First-principles data

TlPdRhF6 (space group P312) was studied in r²SCAN, where its magnitude of m_s(Pd) with SOC equals 1.40 μ_B.
RbCaMnI5 (space group #15) was studied in r²SCAN+U+rVV10, where its magnitude of m_s(Mn) with SOC equals 4.52 μ_B.
BaSrNiWO6 (space group #216) was studied in r²SCAN+U, where its magnitude of m_s(Ni) with SOC equals 1.72 μ_B.
Within r²SCAN, InNpO4 (space group #65) is found to have a magnitude of m_s(Np) with SOC of 1.66 μ_B.
Within r²SCAN, NaMnHfS4 (space group #8) is found to have a magnitude of m_s(Mn) with SOC of 3.76 μ_B and a net μ_spin (SOC) of 4.00 μB per formula unit.
Within r²SCAN, NiPd3Au2 (space group Cmmm) is found to have a magnitude of m_s(Ni) with SOC of 1.09 μ_B and a magnitude of m_s(Pd) with SOC of 0.17 μ_B.
KCoIrCl6 (space group #5) was studied in r²SCAN+U+rVV10, where its magnitude of m_s(Co) with SOC equals 2.67 μ_B and its net μ_spin (SOC) equals 3.00 μB per formula unit.
CoIr (space group #59) was studied in r²SCAN, where its magnitude of m_s(Co) with SOC equals 1.95 μ_B and its magnitude of m_s(Ir) with SOC equals 0.33 μ_B.
CuHg2F8 (space group #12) was studied in r²SCAN, where its magnitude of m_s(Cu) with SOC equals 0.85 μ_B.
Within r²SCAN+rVV10, HgPu(SO4)2 (space group #12) is found to have a magnitude of m_s(Hg) with SOC of 0.13 μ_B, a magnitude of m_s(Pu) with SOC of 3.60 μ_B and a net μ_spin (SOC) of 3.84 μB per formula unit.
Within r²SCAN+rVV10, GdBiTe3 (space group #160) is found to have a magnitude of m_s(Gd) with SOC of 7.01 μ_B.
Rb2PuBr2Cl4 (space group #12) was studied in r²SCAN+rVV10, where its magnitude of m_s(Pu) with SOC equals 3.68 μ_B.
Within r²SCAN+U, AlPuF6 (space group Fm-3m) is found to have a magnitude of m_s(Pu) with SOC of 4.25 μ_B and a net μ_spin (SOC) of 4.85 μB per formula unit.
Within r²SCAN, La5Co2Au (space group #140) is found to have a magnitude of m_s(Co) with SOC of 1.01 μ_B.
Fe2HfSn (space group Fm-3m) was studied in r²SCAN, where its magnitude of m_s(Fe) with SOC equals 2.15 μ_B.
Ti4AuZn3 (space group #51) was studied in r²SCAN, where its magnitude of m_s(Ti) with SOC equals 0.85 μ_B and its net μ_spin (SOC) equals 4.34 μB per formula unit.